PBE0-D3(BJ)//ωB97X-D3(BJ) gives the gas-phase reaction HfCl4 + cyclo[OSiH2OSiH2] → Hf(OSiH2OSiH2Cl)Cl3 (second reactant: a molecular model of a siloxane ring of two Si; surface modeled: silica) (remark: not checked against measurements) an enthalpy of activation at 298 K (singlet pathway, from separated reactants) of -48.8 kJ mol⁻¹. ωB97M(2)//PBE0-D3(BJ) gives the gas-phase reaction Al(CH3CH(CH2)CH3)2(Me-amd) → Al(CH3CH(CH2)CH3)(Me-amd)(CH3) + CH3CHCH2 (Me-amd: N,N'-dimethylacetamidinate) (remark: the same calculation in ωB97M-V missed its lab check on main-group barriers) an Eyring activation enthalpy at 298 K (single step) of 226.2 kJ mol⁻¹. ωB97M-V//PBE0-D3(BJ) gives the gas-phase reaction Al(OiPr)3 + H2S → Al(OiPr)2(SH) + iPrOH (remark: not checked against measurements; the saddle lies below the separated products; the reactants first form a complex; the barrier from the reactants' complex may be much higher) a ΔH‡ (298 K), one step, relative to separated reactants of -21.3 kJ mol⁻¹, a one-step free-energy barrier at T = 298 K and p = 1 bar, measured from the isolated reactants of 25 kJ mol⁻¹, a one-step free-energy barrier at T = 500 K and p = 1 bar, measured from the isolated reactants of 56 kJ mol⁻¹ and a one-step free-energy barrier at T = 700 K and p = 1 bar, measured from the isolated reactants of 87 kJ mol⁻¹. ωB97M-V//PBE0-D3(BJ) gives the gas-phase reaction Al(iBu)Cl2 → AlHCl2 + Me2C=CH2 (remark: this method missed its lab check) a one-step enthalpy of the transition state relative to the reactants at 298 K of 118.5 kJ mol⁻¹, a one-step Gibbs energy of the transition state relative to the reactants at 298 K and 1 bar of 126 kJ mol⁻¹, a one-step Gibbs energy of the transition state relative to the reactants at 500 K and 1 bar of 130 kJ mol⁻¹ and a one-step Gibbs energy of the transition state relative to the reactants at 700 K and 1 bar of 133 kJ mol⁻¹. PBE0-D3(BJ)//ωB97X-D3(BJ) gives the exchange reaction ZnCl2(g) + SiH2Cl2(g) → ZnHCl(g) + SiHCl3(g) (remark: not checked against measurements) an enthalpy of activation at 298 K (singlet pathway, from separated reactants) of 72.8 kJ mol⁻¹. PBE0-D3(BJ)//ωB97X-D3(BJ) predicts that the gas-phase protolysis SiH2Cl2 + HCOOH → SiH2ClOCHO + HCl (remark: the same calculation in ωB97M-V missed its lab check on activation energies) has an enthalpy of activation at 298 K (singlet pathway, from separated reactants) of 55.7 kJ mol⁻¹. r2SCAN-D4//ωB97M-V gives the gas-phase reaction Ir(hfac)(CO)2 + H2 → IrH(CO)2 + Hhfac (hfac: hexafluoroacetylacetonato) (remark: not checked against measurements; the saddle lies below the separated products; oxidative addition wasn't searched) a ΔH‡ (298 K), one step, relative to separated reactants of 102.8 kJ mol⁻¹. r2SCAN-D4//ωB97X-D3(BJ) gives the gas-phase protolysis Ir(acac)(CO)2 + CH3OH → Ir(CH3O)(CO)2 + Hacac (Hacac: acetylacetone (enol), acac: acetylacetonate) (remark: the same calculation in ωB97M-V missed its lab check on activation energies; the saddle lies below the separated products) an enthalpy of activation at 298 K (singlet pathway, from separated reactants) of 53.3 kJ mol⁻¹.